Computed values

Compound  Space group  System  Functional  Result
GaRbO2  Pbca  -  hybrid DFT (HSE06)  computed min. direct gap 4.89 eV
Ga2SrSeS3  Fddd  (211) slab  DFT (r2SCAN)  ionisation energy 5.6 eV